Calculated properties

| Compound | Space group | Case | Theory | Remark | Result |
|---|---|---|---|---|---|
| BaLaZn2Ge2 | P-3m1, #164 | - | WC | - | density of states within about 0.2 eV of the Fermi energy 0.596 states/eV per atom |
| Mg2Cu3S4Te | R3m, #160 | uniaxially strained by +3% along [0001] | r²SCAN | - | density of states within about 0.2 eV of the Fermi energy 0.622 states/eV per atom; E(ε) − E(0) 5.014 meV atom⁻¹; uniaxial stress (+ tensile, − compressive) 2.657 GPa |
| Lu2TeS | R3m, #160 | - | WC | doubtful: the average over energy may be far from the value at the Fermi level itself, and can even change the other way | density of states within about 0.2 eV of the Fermi energy 0.152 states/eV per atom |
| B2 TiAl | Pm-3m | - | LDA | - | density of states within about 0.2 eV of the Fermi energy 1.223 states/eV per atom; ⟨v_F⟩ 2.631 10⁵ m/s |
| ZnNbF6 | P312 | - | r2SCAN+rVV10 | doubtful: a missing or small moment may come from starting with too little spin, or none | density of states within about 0.2 eV of the Fermi energy 1.482 states/eV per atom |
| YScCdAg | F-43m | - | LDA | - | density of states within about 0.2 eV of the Fermi energy 1.034 states/eV per atom; ⟨v_F⟩ 3.190 10⁵ m/s |
| MoPd2 | I4/mmm, #139 | - | SCAN | - | density of states within about 0.2 eV of the Fermi energy 0.820 states/eV per atom; ⟨v_F⟩ 2.036 10⁵ m/s |
| Mg4AlSn | P4/mmm, #123 | - | rMS-RPBEl | - | density of states within about 0.2 eV of the Fermi energy 0.348 states/eV per atom |
| Mg2RuSn | P6_3/mmc, #194 | in the Mg2RuGa lattice | PBEsol | - | density of states within about 0.2 eV of the Fermi energy 0.560 states/eV per atom |
| TiPd5 | Cmmm, #65 | - | PBEsol+SOC | - | density of states within about 0.2 eV of the Fermi energy 0.589 states/eV per atom |
| beta-MgAgSb | P4/nmm | - | r²SCAN | - | density of states within about 0.2 eV of the Fermi energy 0.109 states/eV per atom |
| MnFe2Ge3 | Cmmm, #65 | - | HSE03 | - | density of states within about 0.2 eV of the Fermi energy 0.332 states/eV per atom; spin polarisation in the vicinity of the Fermi level -0.24 %; highest spin magnetic moment among all atomic sites 3.684 Bohr magnetons |